Compound, Symmetry, Theory, ρ_calc [g/cm^3], Energy above the lowest-energy combination of other phases [meV per atom]
RbNdTe4, "P4/nbm, No. 125", HSE06+D3, 5.99, 0